Simulation summary

Compound  Symmetry  System  Theory  Theoretical band gap [eV]
AsLi2PS6  Cm  under biaxial strain of +3% in the (100) plane  GW (G0W0 from PBE)  3.00
In2Ga2AlN5  Imm2  -  HSE06@PBE  2.00